Calculations on the reaction Si-O + NH3 → Si-NH2 + H-O of one molecule with one Si-O bond in vitreous Zn2SiO4 (at one 1.6 Å bond picked for a low transition state, with the attacked Si bonded to 4 O, and the leaving O to 1 Si and 1 Zn at an angle of 109° to the bond) with transition-state theory on r²SCAN+rVV10 (remark: not checked against measurements; a learned potential made the glass; other bonds change too; includes the molecule's move from another atom, where it may react more easily; leaves out any barrier to the bond's final parting; no tunnelling or back reaction) yield a log10 of the frequency factor in s⁻¹ at 25 °C, zero-point term included of 14.0, a log10 of the frequency factor in s⁻¹ at 400 °C, zero-point term included of 13.4 and a log10 of the frequency factor in s⁻¹ at 900 °C, zero-point term included of 13.3.
Calculations on the reaction P=O + H2 → P(H)-OH of one molecule with one P=O bond in PSG with a 1:8 P:Si atomic ratio (modeled as Si32P4O74) (at one 1.46 Å bond picked for a low transition state, with the attacked P bonded to 4 O, and the double bond's O to 1 P) with transition-state theory on r²SCAN+rVV10 (remark: not checked against measurements; the glass is a bond-switching model; other bonds change too; the highest of 2 saddles; rough, as the saddle's unstable mode wasn't resolved; no tunnelling or back reaction) yield a log10 of the frequency factor in s⁻¹ at 900 °C, zero-point term included of 10.2.
Calculations on the reaction Se-Se + CH3OH → Se-OCH3 + H-Se of one molecule with one Se-Se bond in vitreous GeSe2 (at one 2.35 Å bond picked as typical, with the attacked Se bonded to 1 Se and 1 Ge, and the leaving Se to 1 Se and 1 Ge at an angle of 100° to the bond) with transition-state theory on r²SCAN+rVV10 (remark: not checked against measurements; a learned potential made the glass; the highest of 2 saddles; no tunnelling or back reaction) yield a log10 of the frequency factor in s⁻¹ at 25 °C, zero-point term included of 14.7, a log10 of the reaction rate constant k in s⁻¹ at 400 °C, starting from the molecular precursor state beside the bond of -5.4, a log10 of the reaction rate per bond in s⁻¹ at 400 °C, in equilibrium with the gas at 1 bar of -10.2, a log10 of the frequency factor in s⁻¹ at 400 °C, zero-point term included of 13.3, a log10 of the reaction rate constant k in s⁻¹ at 900 °C, starting from the molecular precursor state beside the bond of 2.2 and a log10 of the reaction rate per bond in s⁻¹ at 900 °C, in equilibrium with the gas at 1 bar of -3.7.
With transition-state theory on r²SCAN+rVV10, we obtain for the reaction Si-O + H2S → Si-SH + H-O of one molecule with one Si-O bond in organosilicate glass (SiCOH) with CH2 as a quarter of its bridges (modelled as Si32C16O48H32) (at one 1.62 Å bond picked as typical, with the attacked Si bonded to 4 O, and the leaving O to 2 Si at an angle of 136° to the bond) (remark: not checked against measurements; the glass is a bond-switching model; leaves out any barrier to the bond's final parting; no tunnelling or back reaction) a log10 of the frequency factor in s⁻¹ at 900 °C, zero-point term included of 12.4.
With transition-state theory on r²SCAN+rVV10, we obtain for the reaction Si-O + HBr → Si-Br + H-O of one molecule with one Si-O bond in non-crystalline SiOₓ of composition x = 1.75 (Si40O70 cell) (at one 1.63 Å bond picked as typical, with the attacked Si bonded to 4 O, and the leaving O to 2 Si at an angle of 137° to the bond) (remark: not checked against measurements; the glass is a bond-switching model; rough, as the saddle's unstable mode wasn't resolved; no tunnelling or back reaction) a log10 of the frequency factor in s⁻¹ at 25 °C, zero-point term included of 11.0, a log10 of the reaction rate constant k in s⁻¹ at 400 °C, starting from the molecular precursor state beside the bond of -1.1, a log10 of the reaction rate per bond in s⁻¹ at 400 °C, in equilibrium with the gas at 1 bar of -7.4, a log10 of the frequency factor in s⁻¹ at 400 °C, zero-point term included of 11.4, a log10 of the reaction rate constant k in s⁻¹ at 900 °C, starting from the molecular precursor state beside the bond of 4.3 and a log10 of the reaction rate per bond in s⁻¹ at 900 °C, in equilibrium with the gas at 1 bar of -2.1.
With transition-state theory on r²SCAN+rVV10, we obtain for the reaction C-C + HBr → C-Br + H-C of one molecule with one C-C bond in hydrogenated amorphous carbon (a-C:H, 36 at.% H, C96H54 cell) (at one 1.57 Å bond picked as typical, with the attacked C bonded to 1 H and 3 C, and the leaving C to 4 C at angles of 98°, 104° and 121° to the bond) (remark: not checked against measurements; the glass is a bond-switching model; the highest of 2 saddles; rough, as the saddle's unstable mode wasn't resolved; the product is barely a minimum; no tunnelling or back reaction) a log10 of the frequency factor in s⁻¹ at 25 °C, zero-point term included of 10.5, a log10 of the reaction rate constant k in s⁻¹ at 400 °C, starting from the molecular precursor state beside the bond of -9.0, a log10 of the reaction rate per bond in s⁻¹ at 400 °C, in equilibrium with the gas at 1 bar of -27.7, a log10 of the frequency factor in s⁻¹ at 400 °C, zero-point term included of 11.5, a log10 of the reaction rate constant k in s⁻¹ at 900 °C, starting from the molecular precursor state beside the bond of 0.0 and a log10 of the reaction rate per bond in s⁻¹ at 900 °C, in equilibrium with the gas at 1 bar of -14.0.
With transition-state theory on r²SCAN+rVV10, we obtain for the reaction As-Se + HCl → As-Cl + H-Se of one molecule with one As-Se bond in amorphous As2Se3 (at one 2.43 Å bond picked for a low transition state and for a low product, with the attacked As bonded to 3 Se, and the leaving Se to 2 As at an angle of 88° to the bond) (remark: not checked against measurements; a learned potential made the glass; the highest of 2 saddles; a higher saddle may lie on the way; no tunnelling or back reaction) a log10 of the frequency factor in s⁻¹ at 900 °C, zero-point term included of 12.9.
Calculations on the reaction Si-O + H2S → Si-SH + H-O of one molecule with one Si-O bond in H-free amorphous silicon oxycarbide with 9 at.% C (Si42C10O64 model) (at one 1.67 Å bond picked as typical, with the attacked Si bonded to 3 O and 1 C, and the leaving O to 2 Si at an angle of 131° to the bond) with transition-state theory on r²SCAN+rVV10 (remark: not checked against measurements; the glass is a bond-switching model; other bonds change too; the highest of 2 saddles; rough, as the saddle's unstable mode wasn't resolved; no tunnelling or back reaction) yield a log10 of the frequency factor in s⁻¹ at 25 °C, zero-point term included of 9.1, a log10 of the reaction rate constant k in s⁻¹ at 400 °C, starting from the molecular precursor state beside the bond of -12.0, a log10 of the reaction rate per bond in s⁻¹ at 400 °C, in equilibrium with the gas at 1 bar of -15.1, a log10 of the frequency factor in s⁻¹ at 400 °C, zero-point term included of 9.7, a log10 of the reaction rate constant k in s⁻¹ at 900 °C, starting from the molecular precursor state beside the bond of -2.6 and a log10 of the reaction rate per bond in s⁻¹ at 900 °C, in equilibrium with the gas at 1 bar of -6.8.
With transition-state theory on r²SCAN+rVV10, we obtain for the reaction Si-O + HCl → Si-Cl + H-O of one molecule with one Si-O bond in amorphous Al2SiO5 (at one 1.63 Å bond picked as typical, with the attacked Si bonded to 4 O, and the leaving O to 2 Si at an angle of 137° to the bond) (remark: not checked against measurements; a learned potential made the glass; other bonds change too; no tunnelling or back reaction) a log10 of the frequency factor in s⁻¹ at 25 °C, zero-point term included of 11.5, a log10 of the frequency factor in s⁻¹ at 400 °C, zero-point term included of 11.8 and a log10 of the frequency factor in s⁻¹ at 900 °C, zero-point term included of 11.8.
With transition-state theory on r²SCAN+rVV10, we obtain for the reaction Si-CH3 + H2S → Si-SH + CH4 of one molecule with one Si-CH3 bond in hydrogenated amorphous silicon carbide (a-SiC:H, 42 at.% H, Si40C44H60 cell) (at one 1.88 Å bond picked as typical, with the attacked Si bonded to 4 C, and the leaving C to 3 H and 1 Si at angles of 106°, 108° and 120° to the bond) (remark: not checked against measurements; the glass is a bond-switching model; no tunnelling or back reaction) a log10 of the frequency factor in s⁻¹ at 25 °C, zero-point term included of 13.4, a log10 of the reaction rate constant k in s⁻¹ at 400 °C, starting from the molecular precursor state beside the bond of 0.8, a log10 of the reaction rate per bond in s⁻¹ at 400 °C, in equilibrium with the gas at 1 bar of -11.8, a log10 of the frequency factor in s⁻¹ at 400 °C, zero-point term included of 13.4, a log10 of the reaction rate constant k in s⁻¹ at 900 °C, starting from the molecular precursor state beside the bond of 6.2 and a log10 of the reaction rate per bond in s⁻¹ at 900 °C, in equilibrium with the gas at 1 bar of -4.4.
With transition-state theory on r²SCAN+rVV10, we obtain for the reaction Ge-Se + H2 → Ge-H + H-Se of one molecule with one Ge-Se bond in vitreous GeSe (at one 2.53 Å bond picked for a low transition state, with the attacked Ge bonded to 2 Se and 1 Ge, and the leaving Se to 2 Ge at an angle of 99° to the bond) (remark: not checked against measurements; a learned potential made the glass; the highest of 2 saddles; a higher saddle may lie on the way; no tunnelling or back reaction) a log10 of the frequency factor in s⁻¹ at 900 °C, zero-point term included of 11.5.